Ga₇AlSb₈ [F4̄3m] / derived from HSE06 and from an estimate of the branch point (r2SCAN+rVV10) / shifted CNL position E_CNL − E_C -0.79 eV
BiMgCdInO₆ [R3] / derived from HSE06 and from an estimate of the branch point (r2SCAN) / shifted CNL position E_CNL − E_C 1.240 eV
Cd3InNS3 [Pmn21] / derived from HSE06 and from an estimate of the branch point (r2SCAN+rVV10) / shifted CNL position E_CNL − E_C -0.08 eV
Cd₉O₂S₇ [P4̄m2] / derived from HSE06 and from an estimate of the branch point (r2SCAN+rVV10) / shifted CNL position E_CNL − E_C 0.44 eV
PbHg₃CdZn₄Sn₃O₁₆ [P1] / derived from HSE06 and from an estimate of the branch point (r2SCAN) / shifted CNL position E_CNL − E_C 1.170 eV
PbGa₄O₈ [C2/m] / derived from HSE06 and from an estimate of the branch point (r2SCAN+rVV10) / shifted CNL position E_CNL − E_C 0.40 eV
Mg₂Zn₂InNS₄ [Pca2₁] / derived from HSE06 and from an estimate of the branch point (r2SCAN) / shifted CNL position E_CNL − E_C -0.38 eV
BiMgZnInO₆ [R3] / derived from HSE06 and from an estimate of the branch point (r2SCAN) / shifted CNL position E_CNL − E_C 1.090 eV
CdIn₂GeN₄ [I4̄2m] / derived from HSE06 and from an estimate of the branch point (r2SCAN) / shifted CNL position E_CNL − E_C 0.64 eV
Bi2GeO5 [Cmc21] / derived from HSE06 and from an estimate of the branch point (r2SCAN) / shifted CNL position E_CNL − E_C -1.480 eV
Tl₂Hg₄Zn₃Sn₃O₁₆ [P2] / derived from HSE06 and from an estimate of the branch point (r2SCAN) / shifted CNL position E_CNL − E_C 1.350 eV